Computed values

Formula	Space group	System	Method	Remark	Defect formation energy [eV]
SnSCNF	Pnma, no. 62	neutral S vacancy, 40-atom cell, from the pure elements	r2SCAN+rVV10	doubtful: it includes the strain energy of another functional's geometry	1.42
Y3CuAl3Ge2	P31m	neutral Al vacancy, 27-atom cell, from the pure elements	PET-OMAD-S (machine-learned potential)	-	1.19